DFT results

| crystal | theory | remark | adatom adsorption energy E_ads (gas-phase atom as zero, negative if bound) [eV] |
|---|---|---|---|
| lone ruthenium adatom on a pseudomorphic Al monolayer film on Cu(111) | RPBE | the same calculation in r2SCAN+rVV10 missed its lab check on metal adatoms; the adatom is metastable, as it's lower once it enters or rearranges the surface; the adatom is partly embedded, or the surface buckles under it; the added element's arrangement is assumed | -5.110 |